Computed values

anatase TiO2, (001) film at +3% biaxial strain, space group P41212; r2SCAN+rVV10 (remark: not checked against measurements); fractional contribution of oxygen to the valence band edge 0.97; Ti character of the CBM 0.95; O character of the CBM 0.05
rutile TiO2 with 1 Al for Ti and 1 interstitial H in 8 formula units, lowest arrangement found, (001) film at -2% biaxial strain, space group P1; r2SCAN+rVV10 (remark: not checked against measurements); fractional contribution of oxygen to the valence band edge 0.97; Ti character of the CBM 0.95; O character of the CBM 0.05